Simulation summary

HISS gives InB₄NP₄ (space group R3m) (on the lattice of GaB4NP4) a calculated band gap of 0.00 eV.
r2SCAN+rVV10 gives MgGeIn₂O₅ (space group P3m1) a volume of 12.5 Å³/atom.
SevenNet-0 (machine-learned potential) gives Ce2S2Cl5 (space group Cmmm) (remark: without LO-TO splitting) a highest zone-center phonon of 268 cm-1.
r2SCAN predicts that NbAs₆O₁₂ (space group R3̄) has a formation energy of -1.54 eV/atom.
PBEsol gives β-magnesium molybdate (space group C2/m) (+4.5% uniaxial strain along [100], other dimensions held) (remark: doubtful) a hole mass (harmonic mean over directions) of 6.400 m_e.
r2SCAN predicts that Ag₃GeS₄ (space group Pmn2₁) (-2% uniaxial strain along [001]) has a longest distance from Ge to its first shell of neighbours of 2.235 Å and a mean transverse strain of 0.749 %.
LDA predicts that TaTlCsCl₆ (space group P3m1) has a density of states within about 0.2 eV of the Fermi level of 1.039 states/eV per atom.
SevenNet-0+D3(BJ) (machine-learned potential) gives Sr₂CaNBi (space group P4/mmm) a shear modulus (Hill average) of 25.94 GPa, a Young's modulus (Hill average) of 65.31 GPa, a highest zone-centre vibration of the computed cell of 334.4 cm⁻¹, a Poisson's ratio (Hill average) of 0.259, a longitudinal speed of sound in a polycrystal of 3.800 km/s and a transverse speed of sound in a polycrystal of 2.167 km/s.
PBEsol gives TlLi₂AsS₄ (space group I4̄2m) a formation energy of -0.65 eV/atom.
r2SCAN+D3(BJ) predicts that PtHf₃S₂Se₆ (space group P2/m) has a calculated smallest direct gap of 0.641 eV.
HSE06 predicts that a nanosheet of Mo₂WS₆ (+1.5% biaxial strain in its plane) has an ionization potential of 6.25 eV.
MACE-MPA-0 (machine-learned potential) gives AlIn₅P₆ (space group Pm) (+1.5% biaxial strain in the (010) plane) a volume of 26.1 Å³/atom.
PET-OMat-S (machine-learned potential) gives Ag₃PtNb₂ (space group Pmm2) a formation energy of 0.02 eV/atom.
r2SCAN gives Ga₂Ti₃Zr₃ (space group P6̄m2) a volume of 18.5 Å³/atom.
MACE-MPA-0 (machine-learned potential) gives Al₃Pu (space group Pm3̄m) (remark: not the ground state) a volume of 19.5 Å³/atom.
HISS predicts that NbK₃Se₂Te₂ (space group Fmm2) has an electron effective mass of 0.99 m_e.
r2SCAN gives Au₃PdSr₄ (space group Pmm2) a calculated band gap of 0.00 eV.
r2SCAN predicts that In₄IrSc₅ (space group P4/mmm) (+1% biaxial strain in the (001) plane, other dimensions held) has a mean distance to the nearest neighbour of 3.036 Å, a shortest distance from In to its first shell of neighbours of 3.132 Å and a longest distance from In to its first shell of neighbours of 3.244 Å.
r2SCAN predicts that AgGaSe2 (space group P42/m) has an elastic constant C33 of 47.31 GPa, an elastic constant C44 of 1.41 GPa, a Poisson's ratio (Hill average) of 0.301, a longitudinal speed of sound in a polycrystal of 1.786 km/s, a transverse speed of sound in a polycrystal of 0.952 km/s and an elastic Debye temperature of 100.7 K. In experiments on AgGaSe2 (chalcopyrite, I-42d), the Debye temperature is 156 K.
HSE06 predicts that Hg₂SnZn₃S₆ (space group P1) (-3.6% uniaxial strain along [100]) has a calculated smallest direct gap of 1.865 eV, an energy relative to the unstrained cell of 4.267 meV/atom and a uniaxial stress, positive in tension of -1.549 GPa.
PBEsol gives AlCuY₂ (space group P4/mmm) an elastic constant C13 of 57.37 GPa, an elastic constant C33 of 107.3 GPa, an elastic constant C44 of 50.08 GPa, a Poisson's ratio (Hill average) of 0.269, a longitudinal speed of sound in a polycrystal of 4.879 km/s and a transverse speed of sound in a polycrystal of 2.742 km/s.
r2SCAN predicts that CuYO₃ (space group R3̄c) (+1.6% biaxial strain in the (0001) plane, other dimensions held) has a density of states within about 0.2 eV of the Fermi level of 0.244 states/eV per atom, an energy relative to the unstrained cell of 7.802 meV/atom and a mean in-plane stress, positive in tension of 7.070 GPa.
PET-OMat-S (machine-learned potential) predicts that WV₄ (space group I4/m) has a formation energy of -0.03 eV/atom.
SevenNet-0 (machine-learned potential) gives Ga₄Y₃GdO₁₂ (space group Pm) (remark: without LO-TO splitting) a highest zone-center phonon of 628 cm-1.
PBEsol gives CuSc₂C₂ (space group C2/m) (-2% uniaxial strain along [001]) a density of states within about 0.2 eV of the Fermi level of 0.436 states/eV per atom, an energy relative to the unstrained cell of 1.319 meV/atom and a uniaxial stress, positive in tension of -1.714 GPa.
PET-OMAD-S (machine-learned potential) predicts that Y2Cu4Pb5 (space group I4/mmm) (remark: doubtful: the cell is unstable against strain in DFT) has an elastic constant C11 of 96.99 GPa, an elastic constant C12 of 43.37 GPa, an elastic constant C13 of 43.94 GPa, an elastic constant C33 of 95.06 GPa and an elastic constant C44 of -11.92 GPa.
PBEsol predicts that barium orthosilicate (space group P2₁/m) (-1.2% biaxial strain in the (100) plane) (remark: doubtful: two programs disagree under PBEsol) has a hole mass (harmonic mean over directions) of 5.452 m_e.
MN15-L predicts that CdK₂SiS₄ (space group I4̄2m) (on the lattice of Ag2CdSiS4) has a calculated smallest direct gap of 2.886 eV.
HSE06 predicts that CdMgLi₂N₂ (space group R3m) has a calculated smallest direct gap of 1.484 eV and a hole mass (harmonic mean over directions) of 0.564 m_e.
SCAN+rVV10 gives chalcopyrite cadmium germanium arsenide a volume of 24.9 Å³/atom.
HSEsol gives Cu5Au5Sn2 (space group P2) (at 2.5 GPa) a density of states within about 0.4 eV of the Fermi level of 0.226 states/eV per atom.
PBEsol predicts that V5MnOs4 (space group P4/mmm) has a density of states within about 0.2 eV of the Fermi level of 1.140 states/eV per atom, a shear modulus (Hill average) of 124.3 GPa, a Young's modulus (Hill average) of 328.4 GPa, an elastic constant C11 of 460.1 GPa, an elastic constant C12 of 216.3 GPa and an elastic constant C13 of 238.3 GPa.